First-principles data

Sn adatom at a close-packed Rh(100) step
functional: transition-state theory on PBEsol
remark: the same calculation in r2SCAN+rVV10 missed its lab check on barriers
jump rate per path parallel to the step at its foot, 25 °C: 6400 s⁻¹
jump rate per path parallel to the step at its foot, 100 °C: 350000 s⁻¹
jump rate per path parallel to the step at its foot, 250 °C: 3.4e+07 s⁻¹
jump rate per path parallel to the step at its foot, 400 °C: 4.2e+08 s⁻¹